DFT results

PBEsol predicts that ScGa3B3 (space group R3m) has a density of 4.154 g cm⁻³, a mean nearest-neighbour (NN) spacing of 1.938 Å, a lattice parameter along the a axis of 7.789 Å, a lattice constant c of 6.540 Å and an avg. NN distance at the Sc site (3 neighbors) of 2.396 Å.
PBE gives GeBi2Se2Te2 (space group No. 44) a density of 6.586 g cm⁻³, a mean nearest-neighbour (NN) spacing of 2.777 Å, a lattice parameter along the a axis of 5.935 Å, a cell parameter along the b axis of 6.198 Å, a lattice constant c of 12.39 Å and an avg. NN distance at the Bi site (6 neighbors) of 3.084 Å.